Crystal  Symmetry  System  Theory  Remark  Result
CsTlCu2I4  I222  -  DFT (PBEsol)  -  V/N 39 Å³ per atom
orthorhombic Sn6V2Nb  C222  -  DFT (PBEsol)  -  enthalpy of formation 0.0 eV atom⁻¹
Cu3AgZn2Si2Te8  C2  +1% biaxial strain in the (010) plane  ωB97X  -  computed direct band gap 5.138 eV; 50th-percentile optical transition energy 9.053 eV
tetragonal Ni4Pt4RuFe  P4mm  biaxially strained by -0.75% in the (110) plane  HSE06 hybrid DFT  doubtful  V/N 13 Å³ per atom